Calculated properties

Calculations on B1 ZrC (+2% [111] uniaxial strain, lateral dimensions fixed) with DFT-r2SCAN yield a theoretical bandgap energy of 0.00 eV.

With r²SCAN+D4, we obtain for BiSrBaSbO<sub>6</sub> in No. 8 a theoretical bandgap energy of 2.44 eV.

Calculations on Pd3IrGeSi3 in R3 with r²SCAN+rVV10 yield a cell volume per atom of 14.1 Å^3/atom.

With r²SCAN+D3(BJ), we obtain for Al<sub>2</sub>SSe<sub>2</sub> in No. 9 a mean high-frequency relative permittivity of 5.088 and a direction-averaged n(0) of 2.256.